Within r2SCAN+D3(BJ), Cs2LiAgBr4 [P4mm, #99] is found to have a hole effective mass (harmonic mean over directions) of 1.081 m_0.

Within SG4, CsPbAs [R3m, #160] (remark: doubtful: it includes the strain energy of another functional's geometry) is found to have a ΔEf of -0.27 eV per atom.